First-principles data

When a C atom (bonded to 3 H and Si; one of 3 alike) of intact adsorbed SiMe3Cl on clean MgO(100) (adsorption density 0.71 nm⁻²) is calculated with PBEsol ΔSCF on r2SCAN+rVV10 geometries (remark: not checked against measurements; at best metastable, as a reacted form is lower), the core-level shift (CLS) of C 1s relative to the C atom with 3 H and one Si as nearest neighbors in the free Me3SiCl molecule is -0.80 eV. When a C atom (bonded to 3 H and N; one of 8 alike) of intact adsorbed Sn(NMe2)4 on O(2×1)/Mo(110) with threefold-hollow adsorption at θ_O = 0.5 (adsorption density 0.89 nm⁻²) is calculated with PBEsol ΔSCF on r2SCAN+rVV10 geometries (remark: not checked against measurements; the hole is probably overscreened in this small cell; a charge-transfer final state, so the main line may lie higher), the C 1s core-level shift (CLS) from C bonded to 3 H and one N in the isolated Sn(NMe2)4 molecule, aligned to the vacuum level by adding the adsorbate-free slab's work function is 0.03 eV. When a C atom (bonded to H and 2 C, and to 3 Ru of the surface; one of 2 alike) of intact adsorbed MgCp2 on clean Ru(0001) (adsorption density 0.99 nm⁻²) is calculated with r2SCAN ΔSCF on r2SCAN+rVV10 geometries (remark: not checked against measurements; partly dissociated, with a bond stretched by over 18%), the core-level C 1s binding-energy shift (relative to C bonded to H, 2 C and Mg in gaseous MgCp2, after adding the adsorbate-free surface's work function) is 0.01 eV, the initial-state part of the C 1s shift (relative to C bonded to H, 2 C and Mg in gaseous MgCp2, after adding the adsorbate-free surface's work function) is 2.80 eV and the final-state (screening) part of the C 1s shift (relative to C bonded to H, 2 C and Mg in gaseous MgCp2, after adding the adsorbate-free surface's work function) is -2.79 eV. When a C atom (bonded to O and 2 C, and to O of the surface) of intact adsorbed hexafluoroacetylacetone (enol) on Ir(111), with a quarter layer of O in fcc hollows (2×2) (coverage 0.98 per nm²) is calculated with RPBE ΔSCF on r2SCAN+rVV10 geometries (remark: not checked against measurements; a bond of the surface opens), the core-level C 1s binding-energy shift (relative to C bonded to O and 2 C in gaseous Hhfac, 1.31, 1.36 and 1.52 Å from its heavy neighbours, after adding the adsorbate-free surface's work function) is -1.09 eV. When a C atom (in C2HF3O2; bonded to 3 F and C) of reacted CF3COOH (inserted into a surface Si-Si bond) on (OH + H)/Si(100)-(2×1) (one pair per dimer, all OH on one side of the row) (adsorption density 0.85 nm⁻²) is calculated with PBEsol ΔSCF on r2SCAN+rVV10 geometries (remark: not checked against measurements; other products may be lower; less sure, as electrons probably drifted into a level that the hole pulls down), the C 1s XPS chemical shift referenced to the C atom bonded to C and 3 F in the free CF₃COOH molecule is -2.50 eV. We ran PBEsol ΔSCF on r2SCAN+rVV10 geometries on a C atom (in CH4Al; bonded to 3 H and Al) of reacted AlMe (turned into CH4Al (with H from the slab, on O)) on (0001)-oriented α-Al₂O₃ with its surface hydroxylated to 15.3 bridging OH per nm² (adsorption density 0.73 nm⁻²) (remark: not checked against measurements; other products may be lower) and found that its core-level C 1s binding-energy shift (relative to C bonded to 3 H and Al in gaseous AlMe) is -1.68 eV. We ran PBEsol ΔSCF on r2SCAN+rVV10 geometries on a C atom (in C8H8O2Ru; bonded to 2 H and 2 C; one of 2 alike) of reacted tricarbonyl(1,3-cyclohexadiene)ruthenium (split into C8H8O2Ru (on Cu) and CO (on Cu)) on clean Cu(111) (adsorption density 1.14 nm⁻²) (remark: not checked against measurements; other products may be lower; the hole is probably overscreened in this small cell; a charge-transfer final state, so the main line may lie higher) and found that its core-level C 1s binding-energy shift (relative to C bonded to 2 H and 2 C in gaseous Ru(chd)(CO)3, after adding the adsorbate-free surface's work function) is -0.83 eV. We ran r2SCAN ΔSCF on r2SCAN+rVV10 geometries on a C atom (in C6H16NSi; bonded to 3 H and C; one of 2 alike) of the adsorbed product of the step O-H* + SiMe3(NEt2) → O-SiMe2(NEt2)* + CH4 on (101) face of alpha-cristobalite SiO₂ carrying 4.9 hydroxyls per square nanometre as single silanols (adsorption density 0.61 nm⁻²) (remark: not checked against measurements; the product may have lower forms) and found that its core-level C 1s binding-energy shift (relative to C bonded to 3 H and C in gaseous SiMe3(NEt2)) is 0.12 eV, its initial-state part of the C 1s shift (relative to C bonded to 3 H and C in gaseous SiMe3(NEt2)) is 0.72 eV and its final-state (screening) part of the C 1s shift (relative to C bonded to 3 H and C in gaseous SiMe3(NEt2)) is -0.60 eV.